We ran DFT-PBEsol on Co2AlSi2 (space group C2/m) and found that its density of states within about 0.4 eV of the Fermi energy is 0.333 states/eV per atom.
When a Nb(0 0 1) slab (space group Cccm, orthorhombic) (t$_{film}$ = 7.2 Å) is calculated with DFT-r2SCAN, the mean nearest-neighbour distance is 2.738 angstrom, the geometric slab thickness excluding atomic radii is 4.583 angstrom and the minimum interatomic distance is 2.738 angstrom.
We ran DFT-r2SCAN on an As$_{P}$[0] center (site 4 of 4) in ordered AlP$_{0.5}$As$_{0.5}$ (space group R3m, rhombohedral) (calculated in a cell of 48 atoms) and found that its mean radial displacement of the defect's first coordination shell (positive outward) is 0.060 angstrom and its largest displacement of a host atom is 0.066 angstrom.
When ordered Hf$_{3}$Te$_{0.5}$S$_{0.5}$ (space group I222, orthorhombic) is calculated with optPBE-vdW, the density of states within about 0.4 eV of the Fermi energy is 0.758 states/eV per atom and the excess enthalpy over a mechanical mixture of I$\bar{4}$ Hf$_{3}$Te and I$\bar{4}$ Hf$_{3}$S is 23.79 meV/atom.
We ran PET-OMat-S (machine-learned potential) on a Va$_{As}$[0] center (8-fold site) in ordered Rb$_{0.5}$K$_{1.5}$CuAs (space group Pm, monoclinic) (pure-element reservoirs, 32-atom supercell) (remark: doubtful: a label or description may not fit the structure that was computed) and found that its formation energy E$_{f}$ is 3.01 eV.
We ran DFT-HSE06 on W3RuIr2 (space group P4/mmm) (remark: doubtful: it includes the strain energy of another functional's geometry) and found that its formation energy is -0.19 eV/atom.
We ran DFT-HSE06 on a Ga$_{Ni}$ center in Cu3Au-type MnNi$_{3}$ (1-in-24 replacement) and found that its substitution energy E$_{sub}$ is -0.90 eV.
We ran SevenNet-0 (machine-learned potential) on RbSr2TaO5 (space group Immm) and found that its volume is 16.5 A^3/atom.
When a neutral Sb-on-Sn antisite in MnSn2SbO8 (space group Cmmm) (24-atom cell, from the pure elements) is calculated with BLYP (remark: doubtful: it includes the strain energy of another functional's geometry), the formation energy E$_{f}$ is 1.85 eV.
We ran vdW-DF-cx on a Ge$_{Ir}$[0] center in Rh$_{3}$IrGe$_{4}$ (space group Pm, monoclinic) (calculated in a cell of 32 atoms) and found that its density of states within about 0.4 eV of the Fermi energy is 0.331 states/eV per atom.
When a Va$_{Al}$[0] center (site 2 of 2) in ordered Ga$_{0.25}$Al$_{0.75}$P$_{0.5}$As$_{0.5}$ (space group Amm2, orthorhombic) (pure-element reservoirs, 32-atom supercell) is calculated with SOGGA (remark: doubtful: it includes the strain energy of another functional's geometry), the formation energy E$_{f}$ is 4.33 eV.
We ran DFT-r2SCAN on an I$_{Te}$ center in WC-type ZrTe (1-in-18 replacement) and found that its unit-cell edge length a is 3.809 angstrom, its c lattice constant is 3.868 angstrom, its doped-site bond distance d$_{avg}$, averaged over the 6 nearest neighbours is 2.959 angstrom and its change in cell volume per atom is 0.169 %.
We ran r²SCAN+D3(BJ) on Ti$_{5}$RhPd$_{4}$ (space group P4/mmm, tetragonal) and found that its formation energy is -0.59 eV/atom.
We ran DFT-HSE06 on Y$_{4}$CSb$_{2}$ (space group Fmmm, orthorhombic) and found that its volume is 25.5 A^3/atom.
We ran AM05 on a H$_{i}$[0] center in Ca$_{2}$MnSbO$_{6}$ (space group C2/m, monoclinic) (pure-element reservoirs, 40-atom supercell) (remark: not the ground state; doubtful: it includes the strain energy of another functional's geometry) and found that its formation energy E$_{f}$ is 2.87 eV.
We ran DFT-PBEsol on a Ti$_{Nb}$[0] center (4-fold site) in ZnTiNb$_{2}$O$_{8}$ (space group P2, monoclinic) (calculated in a cell of 24 atoms) (remark: doubtful: the cell's symmetry or starting geometry may have kept it from a lower structure) and found that its theoretical maximum gap around the Fermi energy is 2.534 eV and its theoretical E$_{gap}$ (HOMO-LUMO) is 0.000 eV.